formula; symmetry; system; method; remark; workfunction [eV]
CNb2SSe; -; sheet; r2SCAN; doubtful; 5.16
Ta3WMo2; Cmmm; (100) surface, 6.9 Å film; HSEsol+SOC; -; 5.00
Ba2LaRhO6; Fm-3m; (110) surface, 9.0 Å film; PBEsol; -; 4.15
YNiIn2; Cmcm; (001) surface, 3.6 Å film; r2SCAN; -; 3.94
AgIn; P21/m; (1 0 0) surface plane, 9.7 Å film; HSE06; doubtful; 4.13
Pd2Y3; P4/mbm; (1 0 0) surface plane, 3.8 Å film; PBEsol; -; 3.21
CoCuPt2; I4/mmm; (1 0 0) surface plane, 5.7 Å film; r2SCAN; -; 5.13
Pd3Ag4; Immm; (100) surface, 5.6 Å film; r²SCAN+D3(BJ)-ATM; -; 4.54
ordered Hf0.5Zr0.5Sb0.5As0.5; P-3m1; (11-20) surface plane, 9.7 Å film; PBEsol; -; 4.02
In3O2Y6; I4/mmm; (1 0 1) surface plane, 4.6 Å film; PBEsol; -; 2.78
Co4IrPt; P-3m1; (10-10) surface plane, 9.0 Å film; r2SCAN; -; 4.80
Y2OBr2; C2/m; sheet, 2 layers; rVV10; -; 4.45
Co2Fe3; P4/mmm; (1 1 0) surface plane, 4.0 Å film; r2SCAN; -; 4.70
Al3Ga2O8; C2/m; (1 0 0) surface plane, 13.5 Å film; HSE06; -; 7.65
GaHfV; -; (100) film, about 9 Å thick (on the ordered crystal's own axes), with In for the outermost Ga; HSE06; -; 4.15
Au4MgTi; Cmmm; (0 1 0) surface plane, 12.9 Å film; r2SCAN; -; 4.94
Ta3VW4; P4/mmm; (1 1 0) surface plane, 9.0 Å film; HSE06; -; 4.89
Hf4CN3; P4/mmm; (110) surface, 9.1 Å film; HSE12s; -; 2.09
CTaZr; -; (110) film, about 9 Å thick (on the ordered crystal's own axes), with Si for the outermost C; r2SCAN; -; 3.82
Ni2SbZr2; P4/mbm; (1 0 0) surface plane, 10.2 Å film; r2SCAN; -; 3.51
Ni2Si2Zr; P4/nmm; (1 0 0) surface plane, 7.6 Å film; PBEsol; -; 4.43
La2Ni2In; P4/mbm; (100) surface, 7.5 Å film; PBEsol; -; 2.66
GeNi3Pd2Si3; Amm2; (0 1 0) surface plane, 10.7 Å film; r2SCAN; -; 4.78
Ni3Cu; P4/mmm; (110) surface, 8.7 Å film; r2SCAN; -; 4.85